DFT results

Within DFT-r2SCAN, rhombohedral Nd4Si3S12 (space group R3c) is found to have a m_n* parallel to the (001) plane of 12 m_0 and an electron effective mass along the c axis of 0.67 m_0. tetragonal WMnIr6 (space group P4/mmm) was studied in DFT-r2SCAN, where its real part ε_1 of the complex permittivity for 633 nm light equals 11 and its imaginary part of the dielectric function at 633 nm equals 45. tetragonal Sc2Mg2PdPt2Zn (space group P-4m2) was studied in DFT-r2SCAN, where its calculated energy band gap equals 0.00 eV. orthorhombic Nb12PdIn3 (space group Pmmm) was studied in DFT-r2SCAN, where its L* value equals 83, its CIE a* equals 2, its CIELAB yellow-blue coordinate b* equals 3 and its C* (CIELAB color) equals 4. Within DFT-r2SCAN, tetragonal Sc9HfAl2 (space group P4/mmm) is found to have a N_3d(E_F) of Sc in states/(eV·Sc atom) of 0.90, a N_5d(E_F) of Hf in states/(eV·Hf atom) of 1.25 and a N_3p(E_F) of Al in states/(eV·Al atom) of 0.20. Within DFT-r2SCAN, monoclinic RhPtZn4 (space group C2/m) is found to have a mean Rh Bader volume of 17.0 Å³, a mean Pt Bader volume of 19.6 Å³ and a mean Zn Bader volume of 11.6 Å³. Within r²SCAN+rVV10 shifted to the HSE06 gap, monoclinic TlIn3Br8 (space group C2/m) is found to have a n(0) of 1.95, an optical dielectric constant of 3.78, an optical constant n at 589 nm of 2.02, a Δn (long-wavelength limit) of 0.070, a Δn at 589 nm of 0.082 and an Abbe number (ν_d) of 16. orthorhombic RbBaGaTe3 (space group Cmcm) was studied in r²SCAN+rVV10, where its mean Rb Bader volume equals 30.3 Å³, its mean Ba Bader volume equals 29.2 Å³, its mean Ga Bader volume equals 19.1 Å³ and its mean Te Bader volume equals 53.6 Å³. monoclinic MgZn(SO4)2 (space group P21/c) was studied in DFT-r2SCAN, where its bandgap pressure coefficient α_P equals 85.3 meV/GPa, its calculated band-gap deformation potential dE_g/d ln V equals -6.09 eV, its calculated slope of the minimum direct gap vs. ln(V/V_0) equals -7.59 eV and its bulk modulus equals 71.4 GPa. Within DFT-HSE06, orthorhombic Cs2Se3 (space group Cmc21) is found to have a calculated energy band gap of 1.65 eV. Within DFT-r2SCAN, monoclinic Li2CrUS4 (space group P2/m) is found to have a calculated electronic band gap E_g with SOC included of 0.00 eV. Within r²SCAN+rVV10, triclinic C8H14O8 (space group P-1) is found to have a mean atomic volume of 8.2 Å³ per atom. BaAg2Al4 (space group Cmmm) was studied in DFT-r2SCAN, where its hyperbolic bandwidth equals 0.00 eV and its mean imaginary dielectric constant ε₂ due to interband transitions at wavelengths of 800 to 2500 nm equals 30. monoclinic V5Mo5Cr2 (space group C2/m) was studied in DFT-r2SCAN, where its V–Mo nearest-neighbor distance equals 2.58 angstrom, its V–Cr nearest-neighbor distance equals 2.59 angstrom, its nearest-neighbour Mo–Mo distance equals 2.60 angstrom and its Mo–Cr nearest-neighbor distance equals 2.61 angstrom. rhombohedral CeIn2GaI6 (space group R3) was studied in r²SCAN+U, where its mean net atomic charge of Ce from Bader analysis equals 1.85 e, its mean net atomic charge of In from Bader analysis equals 0.67 e, its mean net atomic charge of Ga from Bader analysis equals 0.61 e and its mean net atomic charge of I from Bader analysis equals -0.63 e. Within r²SCAN+rVV10, rhombohedral Mn2Se3 (space group R-3m) is found to have a mean net atomic charge of Mn from Bader analysis of 1.16 e and a mean net atomic charge of Se from Bader analysis of -0.77 e.